Calculated properties

SevenNet-0 (machine-learned potential) predicts that GeTiZr in Pmm2, No. 25 has an energy of formation of -0.64 eV/atom.